Within HSE06-D3(BJ)//r2SCAN+rVV10, the reaction Hf(acac)3* + F* + Hacac(g) → Hf(acac)4* + HF(g) at a top Hf atom (originally bonded to 6 F) on HfF4(100) (1.52 nm² cell) (remark: not checked against measurements; a state may be metastable; crowded by its periodic images) is found to have an energy of reaction for ligand uptake of 0.80 eV.
The reaction Ti* + F* + HCl(g) → TiCl* + HF(g) at a top Ti atom (originally bonded to 4 O and 2 F) on fluorinated anatase TiO2(101), with 10.3 F per nm² (1.16 nm² cell) was studied in ωB97M-V//r2SCAN+rVV10 (remark: not checked against measurements), where its energy of reaction for ligand uptake equals 0.24 eV.
The reaction Zr* + F* + Sn(acac)2(g) → Zr(acac)* + SnF(acac)(g) at a top Zr atom (originally bonded to already come out onto the surface, 6.4 Å from its site, and has 6 F) on ZrO2(-111) (monoclinic, fluorinated surface, 18.0 F/nm²) (reconstructed surface, 1.33 nm² cell) was studied in RPBE//r2SCAN+rVV10 (remark: not checked against measurements; includes a rearrangement of the surface; the surface has many rebuilt forms, and lower ones may exist; the surface is metastable, as it has a lower form), where its energy of reaction for ligand uptake equals -0.05 eV.
Within r2SCAN+rVV10, the reaction Pd(NH3)* + NH3(g) → Pd(NH3)2* at a top Pd atom (originally bonded to 4 Cl) on (110)-oriented α-PdCl2 (1.55 nm² supercell) (remark: not checked against measurements) is found to have an energy of reaction for ligand uptake of -1.25 eV.
The reaction In(hfac)* + Hhfac(g) → In(hfac)2* + H* (on O) at a top In atom (originally bonded to 5 O) on bare bixbyite In2O3(111) (1.78 nm² cell) was studied in r2SCAN+rVV10 (remark: not checked against measurements; a state may be metastable), where its energy of reaction for ligand uptake equals -1.63 eV.
Within RPBE//r2SCAN+rVV10, the reaction Co(CO)3* + CO(g) → Co(CO)4* at the added Co atom (originally bonded to 3 Co) on Co(0001) with an adatom (1.31 nm² supercell) (remark: not checked against measurements; a state may be metastable) is found to have an energy of reaction for ligand uptake of -0.99 eV.
Within rev-vdW-DF2//r2SCAN+rVV10, the reaction Al(CH3)2* + F* + CH4(g) → Al(CH3)3* + HF(g) at a top Al atom (originally bonded to 2 O and 2 F) on amorphous Al2O3 with 7.2 F per nm² (1.11 nm² cell) (remark: not checked against measurements; a state may be metastable; one patch of a glass that a learned potential made; the surface is metastable, as it has a lower form) is found to have an energy of reaction for ligand uptake of 3.23 eV.
The reaction Mn* + pyridine(g) → Mn(py)* (py = pyridine) at a top Mn atom (originally bonded to 5 Cl) on MnCl2(10-14) (1.58 nm² cell) was studied in r2SCAN+rVV10 (remark: not checked against measurements), where its energy of reaction for ligand uptake equals -1.22 eV.